Zn2SeSF2 (space group P1) | hybrid DFT (HSE06) | theoretical energy band gap: 3.06 eV
LiSnBr₃ (space group P2₁/m, no. 11), +1.12% shear deformation between [100] and [010] | HSE12s | theoretical energy band gap: 3.26 eV
BaMg2Cu2 (space group I4/mmm), on the lattice of CaMg2Cu2 | hybrid DFT (HSE06) | theoretical energy band gap: 0.00 eV
LaAl₂Si₂ (space group P3̄m1, no. 164), fixed MgAl₂Si₂ cell | sX-LDA | theoretical energy band gap: 0.00 eV
Ga₂BiAs (space group R3m, no. 160) | DFT (PBEsol) | theoretical energy band gap: 0.00 eV
ordered PbGe₀.₅Sn₀.₅ (space group R3̄m, no. 166) | hybrid DFT (HSE06) | theoretical energy band gap: 0.00 eV
Ti₂VMoN₄ (space group P6̄m2, no. 187) | rev-vdW-DF2 | theoretical energy band gap: 0.00 eV
LiAsF₆ (space group C2/m, no. 12) | DFT (PBEsol) | theoretical energy band gap: 5.33 eV
Ba2LaSbO6 (space group R-3) | hybrid DFT (HSE06) | theoretical energy band gap: 5.86 eV
Hf2CuH2 (space group I4/mmm) | hybrid DFT (HSE06) (remark: doubtful: it relaxed to a cell whose proportions differ from the given one's by over 8%) | theoretical energy band gap: 0.00 eV
Ga₇PSb₆ (space group I4̄m2, no. 119), fixed Al₇PSb₆ cell | M06-2X (remark: doubtful) | theoretical energy band gap: 2.92 eV
alpha-SnS (space group Pnma, no. 62), -2.25% (001) biaxial strain | hybrid DFT (HSE06) | theoretical energy band gap: 1.24 eV; vs lab value: unstrained SnS (herzenbergite, Pnma): band gap 1.1 eV (indirect)
ordered Mg₀.₅Hg₀.₅O (space group R3̄m, no. 166) | DD-r2SCANH | theoretical energy band gap: 3.81 eV
SrAg₂GaAl (space group Imm2, no. 44) | rev-vdW-DF2 | theoretical energy band gap: 0.00 eV
InTaTe₄ (space group P2/c, no. 13) | DFT (PBEsol) | theoretical energy band gap: 0.00 eV
HfAsBi (space group P4/nmm, no. 129) | revTPSS | theoretical energy band gap: 0.00 eV